DFT results

Ag diffusion along the Rh(111)/Al-terminated α-Al₂O₃(0001) coincidence interface, surface cell ratio 3:1, misorientation 30°, ε1 = -2.2% and ε2 = -2.2% in Al₂O₃ by RPBE (remark: the same calculation in r2SCAN missed its lab check; an idealized interface; the cell's two interfaces act on each other across the thin layer) -> Em of the substitutional Ag–Rh vacancy pair along [1̄01] 1.60 eV, Em of the substitutional Ag–Rh vacancy pair along [12̄1] 1.60 eV